Calculated properties

clean Ir(111), Cl atom (bonded to Ir of the surface; one of 4 alike) of intact adsorbed SnCl4, surface coverage 0.98 nm⁻²; RPBE ΔSCF on r2SCAN+rVV10 geometries (remark: not checked against measurements; partly dissociated, with a bond stretched by over 18%; at best metastable, as a reacted form is lower); Cl 2p3/2 binding energy shift relative to Cl bonded to Sn in gas-phase SnCl4 (work function of the adsorbate-free surface added) -3.22 eV
Mo(110)-(2×1) with 0.5 ML of O in threefold hollow sites, Cl atom (bonded to Mo, and to 2 Mo of the surface) of intact adsorbed MoOCl4, surface coverage 0.89 nm⁻²; r2SCAN ΔSCF on r2SCAN+rVV10 geometries (remark: not checked against measurements; partly dissociated, with a bond stretched by over 18%; at best metastable, as a reacted form is lower); Cl 2p3/2 binding energy shift relative to Cl bonded to Mo in gas-phase MoOCl4 (work function of the adsorbate-free surface added) -1.95 eV; Cl 2p3/2 BE shift, initial-state part (adsorbate-free surface WF added, reference: Cl bonded to Mo in gas-phase MoOCl4) 0.35 eV; electronic relaxation part of the work-function-corrected chlorine 2p3/2 XPS shift vs. Cl attached to Mo in MoOCl4 vapour (Φ of the adsorbate-free surface added) -2.30 eV
gaseous chlorodimethylgallium (GaMe2Cl), Cl atom (bonded to Ga), free gas-phase molecule; all-electron r2SCAN ΔSCF on r2SCAN+rVV10 geometries (remark: its lab check passed, but lacked some of these elements); Cl 2p3/2 core-electron binding energy shift (ΔCEBE) relative to Cl bound to H in an isolated HCl molecule -2.53 eV
α-cristobalite SiO2(101) with 4.9 single silanols per nm², Cl atom (bonded to In; accepting 2 H bonds from O) of intact adsorbed InMe2Cl, coverage 0.61 per nm²; r2SCAN ΔSCF on r2SCAN+rVV10 geometries (remark: not checked against measurements); core-level Cl 2p3/2 binding-energy shift (relative to Cl bonded to In in gaseous InMe2Cl) -0.18 eV; initial-state part of the Cl 2p3/2 shift (relative to Cl bonded to In in gaseous InMe2Cl) 0.50 eV; final-state (screening) part of the Cl 2p3/2 shift (relative to Cl bonded to In in gaseous InMe2Cl) -0.68 eV
Si0.5Ge0.5(100) with Si–OH and Ge–H on every dimer, alternating sides along the dimer row, Cl atom (bonded to Si of the surface) of reacted Cl2 (split into Cl (on Ge) and Cl (on Si)), surface coverage 0.82 nm⁻²; r2SCAN ΔSCF on r2SCAN+rVV10 geometries (remark: not checked against measurements; one random arrangement of the alloy; other products may be lower); Cl 2p3/2 core-level shift (CLS) from Cl bonded to Cl in the free Cl2 molecule -4.25 eV; chlorine 2p3/2 binding energy shift excluding final-state relaxation (measured from Cl bonded to one neighbouring Cl in Cl2 vapour) -1.78 eV; final-state contribution to the Cl 2p3/2 core-level shift relative to Cl bonded to Cl in gas-phase Cl2 -2.47 eV
hydroxylated monoclinic HfO2(-111), with 2.3 terminal OH and 2.3 bridging OH per nm², Cl atom (bonded to Ta, and to Hf of the surface; Cl-Ta 2.48 Å, Cl-surface Hf 2.62 Å) of intact adsorbed TaCl5, coverage 0.76 per nm²; HSE06 ΔSCF on r2SCAN+rVV10 geometries (remark: not checked against measurements; a bond of the surface opens); Cl 2p3/2 CLS relative to gas-phase TaCl5 (Cl bonded to Ta, averaged over 5 atoms) -1.72 eV
β-Si3N4(0001) with 6.0 Si-H and 6.0 NH per nm², Cl atom (bonded to Hf; one of 4 alike) of intact adsorbed HfCl4, coverage 0.67 per nm²; r2SCAN ΔSCF on r2SCAN+rVV10 geometries (remark: not checked against measurements); Cl 2p3/2 core-electron binding energy shift (ΔCEBE) relative to Cl bound to Hf in an isolated HfCl4 molecule -1.75 eV; ΔBE_initial(Cl 2p3/2) vs. Cl bonded to Hf in HfCl4(g) -0.65 eV; Cl 2p3/2 core-level shift minus its initial-state part, relative to Cl bonded to Hf in gas-phase HfCl4 -1.10 eV
ZrO2(-111) (monoclinic, hydroxylated, bridging OH at 4.5 nm⁻²), Cl atom (in Cl4Ta; bonded to Ta; accepting an H bond from O) of the adsorbed product of the step O-H* + TaCl5 → O-TaCl4* + HCl, surface coverage 0.75 nm⁻²; PBEsol ΔSCF on r2SCAN+rVV10 geometries (remark: not checked against measurements; the product may have lower forms); Cl 2p3/2 CLS relative to gas-phase TaCl5 (Cl bonded to Ta, averaged over 5 atoms) -2.39 eV
Ru(0001), with a quarter layer of O in hcp hollows (2×2), Cl atom (bonded to W, and to 2 Ru of the surface) of intact adsorbed WOCl4, coverage 0.99 per nm²; PBEsol ΔSCF on r2SCAN+rVV10 geometries (remark: not checked against measurements; at best metastable, as a reacted form is lower); Cl 2p3/2 binding energy shift relative to Cl bonded to W in gas-phase WOCl4 (work function of the adsorbate-free surface added) -1.66 eV
AlN(0001) with a 3:4 ratio of adsorbed F to top-layer Al, Cl atom (bonded to Ti, and to Al of the surface; one of 2 alike) of intact adsorbed TiCl4, surface coverage 1.00 nm⁻²; r2SCAN ΔSCF on r2SCAN+rVV10 geometries (remark: not checked against measurements; the slab has an unscreened polarization field; a bond of the surface opens); Cl 2p3/2 core-electron binding energy shift (ΔCEBE) relative to Cl bound to Ti in an isolated TiCl4 molecule -0.51 eV; ΔBE_initial(Cl 2p3/2) vs. Cl bonded to Ti in TiCl4(g) 0.52 eV; Cl 2p3/2 core-level shift minus its initial-state part, relative to Cl bonded to Ti in gas-phase TiCl4 -1.03 eV
adsorbate-free In2O3(111) in the bixbyite structure, Cl atom (bonded to Mo, and to In of the surface) of intact adsorbed MoO2Cl2, surface coverage 0.56 nm⁻²; HSE06 ΔSCF on r2SCAN+rVV10 geometries (remark: not checked against measurements; at best metastable, as a reacted form is lower); Cl 2p3/2 core-electron binding energy shift (ΔCEBE) relative to Cl bound to Mo in an isolated MoO2Cl2 molecule -1.99 eV
clean (101)-oriented anatase-type TiO2 surface, Cl atom (bonded to Si, and to Ti of the surface) of intact adsorbed Si2Cl6, surface coverage 0.86 nm⁻²; r2SCAN ΔSCF on r2SCAN+rVV10 geometries (remark: not checked against measurements; at best metastable, as a reacted form is lower); Cl 2p3/2 core-electron binding energy shift (ΔCEBE) relative to Cl bound to Si in an isolated Si2Cl6 molecule -0.49 eV; ΔBE_initial(Cl 2p3/2) vs. Cl bonded to Si in Si2Cl6(g) 0.72 eV; Cl 2p3/2 core-level shift minus its initial-state part, relative to Cl bonded to Si in gas-phase Si2Cl6 -1.21 eV
bare Al(111), Cl atom (bonded to Mo, and to Al of the surface; one of 4 alike) of intact adsorbed MoCl5, coverage 0.91 per nm²; PBEsol ΔSCF on r2SCAN+rVV10 geometries (remark: not checked against measurements; may be in another magnetic state); Cl 2p3/2 binding energy shift relative to Cl bonded to H in gas-phase HCl (work function of the adsorbate-free surface added) -4.99 eV
bare zinc-blende ZnS(110), Cl atom (bonded to Hf; one of 2 alike) of intact adsorbed HfCl4, surface coverage 0.82 nm⁻²; PBEsol ΔSCF on r2SCAN+rVV10 geometries (remark: not checked against measurements); Cl 2p3/2 core-electron binding energy shift (ΔCEBE) relative to Cl bound to Hf in an isolated HfCl4 molecule -1.95 eV
α-Al2O3 (0001) (hydroxylated, bridging OH: 15.3 nm⁻²), Cl atom (in Cl4W; bonded to W; accepting 2 H bonds from O; one of 4 alike) of the adsorbed product of the step O-H* + WCl5 → O-WCl4* + HCl, surface coverage 0.73 nm⁻²; r2SCAN ΔSCF on r2SCAN+rVV10 geometries (remark: not checked against measurements; the product may have lower forms); Cl 2p3/2 core-electron binding energy shift (ΔCEBE) relative to Cl bound to H in an isolated HCl molecule -4.07 eV; ΔBE_initial(Cl 2p3/2) vs. Cl bonded to H in HCl(g) -1.53 eV; Cl 2p3/2 core-level shift minus its initial-state part, relative to Cl bonded to H in gas-phase HCl -2.54 eV
bare Rh(111), Cl atom (bonded to Nb, and to Rh of the surface; one of 2 alike) of intact adsorbed NbCl5, coverage 1.01 per nm²; RPBE ΔSCF on r2SCAN+rVV10 geometries (remark: not checked against measurements; at best metastable, as a reacted form is lower); ΔEB(Cl 2p3/2) + Φ(adsorbate-free surface), relative to the average over 5 Cl bonded to Nb in gaseous NbCl5 -2.16 eV
germanium (100) surface (2×1) whose dimers each carry one hydrogen atom and one SH group, with all the groups on the same side of the row, Cl atom (in Cl3Ti; bonded to Ti; accepting an H bond from S; one of 3 alike) of the adsorbed product of the step S-H* + TiCl4 → S-TiCl3* + HCl, surface coverage 0.78 nm⁻²; PBEsol ΔSCF on r2SCAN+rVV10 geometries (remark: not checked against measurements; the product may have lower forms; less sure, as electrons probably drifted into a level that the hole pulls down); Cl 2p3/2 core-electron binding energy shift (ΔCEBE) relative to Cl bound to Ti in an isolated TiCl4 molecule -1.94 eV
Si(100)-(2×1), with one OH and one H on each dimer, and every OH on the same side of the row, Cl atom (in Cl4Si2; bonded to Si; one of 4 alike) of the adsorbed product of the step O-H* + O-Si(SiCl3)Cl2* → (O)2Si(SiCl3)Cl* + HCl (earlier: Si2Cl6 binds at O-H and loses Cl as HCl; SiCl3 = trichlorosilyl), coverage 0.85 per nm²; r2SCAN ΔSCF on r2SCAN+rVV10 geometries (remark: not checked against measurements; the surface is metastable, as it has a lower form; the product may have lower forms); Cl 2p3/2 core-electron binding energy shift (ΔCEBE) relative to Cl bound to Si in an isolated Si2Cl6 molecule -1.63 eV; ΔBE_initial(Cl 2p3/2) vs. Cl bonded to Si in Si2Cl6(g) -0.73 eV; Cl 2p3/2 core-level shift minus its initial-state part, relative to Cl bonded to Si in gas-phase Si2Cl6 -0.90 eV
bare MgO(100), Cl atom (bonded to Si, and to Mg of the surface; Cl-Si 2.29 Å, Cl-surface Mg 2.49 Å; one of 2 alike) of intact adsorbed SiHCl3, coverage 0.71 per nm²; r2SCAN ΔSCF on r2SCAN+rVV10 geometries (remark: not checked against measurements; a bond of the surface opens); Cl 2p3/2 core-electron binding energy shift (ΔCEBE) relative to Cl bound to Si in an isolated SiHCl3 molecule -3.41 eV; ΔBE_initial(Cl 2p3/2) vs. Cl bonded to Si in SiHCl3(g) -2.21 eV; Cl 2p3/2 core-level shift minus its initial-state part, relative to Cl bonded to Si in gas-phase SiHCl3 -1.20 eV
fully NH-covered TiN(111), with NH on the N sites that continue the bulk lattice, Cl atom (bonded to B; accepting 2 H bonds from N; one of 3 alike) of intact adsorbed BCl3, surface coverage 1.08 nm⁻²; r2SCAN ΔSCF on r2SCAN+rVV10 geometries (remark: not checked against measurements; an idealized termination); Cl 2p3/2 binding energy shift relative to Cl bonded to B in gas-phase BCl3 (work function of the adsorbate-free surface added) -5.33 eV; Cl 2p3/2 BE shift, initial-state part (adsorbate-free surface WF added, reference: Cl bonded to B in gas-phase BCl3) -3.27 eV; electronic relaxation part of the work-function-corrected chlorine 2p3/2 XPS shift vs. Cl attached to B in BCl3 vapour (Φ of the adsorbate-free surface added) -2.06 eV